DFT results

LDA predicts that ordered Sr0.5Ca0.5RuO3 (I-42m) (uniaxial strain ε = -1% along [100]) has a DOS within ~0.2 eV of EF of 0.863 states/eV per atom, an E(ε) − E(0) of 0.632 meV per atom and an axial stress under uniaxial loading (tensile positive) of -1.358 GPa.
SCAN predicts that B2 WMo (Pm-3m) has an E_f of -0.02 eV atom⁻¹.
GW (G0W0@PBE) predicts that CaMgFeH6 (F-43m) (+0.75% (110) biaxial strain) has a theoretical lowest direct band-gap energy E_dir of 2.625 eV.
GGA-PBE predicts that Li2ScTa (Pmm2) (+1.5% uniaxial strain along [100], other dimensions held) (remark: doubtful: the average over energy may be far from the value at the Fermi level itself, and can even change the other way) has a DOS within ~0.2 eV of EF of 0.759 states/eV per atom.
r²SCAN predicts that Ti4VC2N3 (R3m) has a V/N of 9.6 A^3/atom.
GGA-PBEsol gives Cd5S2Se2Te (I-4m2) (at 0.5 GPa) a unit cell dimension a of 4.290 Å, a cell length c of 30.10 Å, a crystal density of 5.466 g/cm^3, a mean nearest-neighbour distance of 2.592 Å, a shortest S–X distance (X in the first shell) of 2.544 Å and a maximum first-shell bond length around sulfur of 2.548 Å.
PBE+D3(BJ) predicts that W3MoTe8 (Pm) has a unit cell dimension a of 6.281 Å, a cell length b of 3.487 Å, a cell length c of 13.47 Å, a crystal density of 9.388 g/cm^3, a mean nearest-neighbour distance of 2.742 Å and a β angle of the conventional unit cell of 90.05 degrees.
GGA-PBE gives a sheet of GeSSe (cell parameters taken from SnSSe) an IP of 6.57 eV.
r²SCAN predicts that Mo2NbGe6 (C222) has a DOS within ~0.2 eV of EF of 0.376 states/eV per atom.
PET-OMat-S (machine-learned potential) gives Hf3Si3N8 (P-6) a lowest optical phonon frequency at Γ (imaginary shown as negative) of -107.5 cm^-1.
LDA predicts that TiGeSi2N4O2 (P1) (uniaxial strain ε = -1% along [010]) has a theoretical lowest direct band-gap energy E_dir of 2.471 eV.
GW (G0W0@LDA) gives wurtzite CuCl (P63mc) (+1% biaxial strain in the (0001) plane, other dimensions held) a theoretical band gap of 1.53 eV. As measured, unstrained CuCl (γ, F-43m) has a band gap of 3.39 eV.
r²SCAN gives GeBi2Se2Te2 (R3m) a hole eff. mass (directional harmonic avg.) of 0.157 mₑ.
LDA predicts that Li4SnH4 (I4/m) has a DOS within ~0.2 eV of EF of 0.157 states/eV per atom.
r²SCAN predicts that rocksalt yttrium monoselenide has a DOS within ~0.2 eV of EF of 0.495 states/eV per atom and a Fermi-surface average of vF of 8.555 10⁵ m/s.
GGA-PBEsol gives Pt3NiAl4 (R3) (+1.2% biaxial strain in the (0001) plane) (remark: doubtful) a DOS within ~0.2 eV of EF of 0.197 states/eV per atom.
GGA-PBE predicts that Sr2ZrSnO6 (P4/m) (+2% (001) biaxial strain) has a hole eff. mass (directional harmonic avg.) of 1.191 mₑ.
GGA-PBE predicts that AlB2N3 (Imm2) (+0.75% shear strain between [010] and [001]) has an E(ε) − E(0) of 0.367 meV per atom and a tangential stress of 2.129 GPa.
optB88-vdW gives Hf5C2N3 (R-3m) a theoretical band gap of 0.00 eV.
r²SCAN gives a sheet of tin selenide (SnSe) (+2.4% in-plane biaxial strain) (remark: without LO-TO splitting) a highest-frequency Γ mode without LO–TO splitting of 210 cm^-1.
TPSS gives body-centered cubic niobium a DOS within ~0.2 eV of EF of 1.499 states/eV per atom and a Fermi-surface average of vF of 5.655 10⁵ m/s.
GGA-PBEsol predicts that Zn4SSe2Te (Pmm2) (+2% uniaxial strain along [100]) has a hole eff. mass (directional harmonic avg.) of 0.234 mₑ, an E(ε) − E(0) of 2.097 meV per atom and an axial stress under uniaxial loading (tensile positive) of 1.562 GPa.
GGA-PBEsol predicts that Mo2N (I41/amd) (+1.2% biaxial strain in the (001) plane) has a DOS within ~0.2 eV of EF of 0.679 states/eV per atom, an E(ε) − E(0) of 5.522 meV per atom and an avg. in-plane stress (+ = tension) of 6.202 GPa.
MACE-MPA-0 (machine-learned potential) predicts that Co2Ni3Si10 (Immm) (uniaxial strain ε = +0.8% along [010]) has an E(ε) − E(0) of 0.295 meV per atom and an axial stress under uniaxial loading (tensile positive) of 0.892 GPa.